Ni8Al4BiSb3 (Cm) by r²SCAN (remark: doubtful: it includes the strain energy of another functional's geometry) -> mixing energy relative to Ni$_2$AlBi and Ni$_2$AlSb in the Pmn21 structure 10.54 meV per atom